zinc-blende GeSi, Fe dopant on a Ge site (FeGe), ordered model, q = -1, S = 1/2, without phonon-carrier scattering; PBEsol (partly with r2SCAN force constants) + T-matrix and Boltzmann transport (remark: the same calculation in r2SCAN missed its lab check on dopants that give free carriers; leaves out scattering by the defect's spin or reorientation; rough, as its electronic state depends on the k-points; the real, disordered material conducts heat much less well); defect concentration at which κ_latt(300 K) is 10% below its defect-free value 7.8e+17 cm^-3; defect concentration at which κ_latt(300 K) is 50% below its defect-free value 2.3e+19 cm^-3
ZnInGaO4 [R3m], Mg on Zn's site, ordered model, neutral, averaged over directions; r2SCAN + T-matrix and Boltzmann transport (remark: this method missed its lab check; the real, disordered material conducts heat much less well); defect concentration at which κ_latt(300 K) is 10% below its defect-free value 2.1e+20 cm^-3